With DFT-r2SCAN, we obtain for LaY₂Pt in Pnma, no. 62 a density of states at the Fermi level of 0.80 per eV per atom.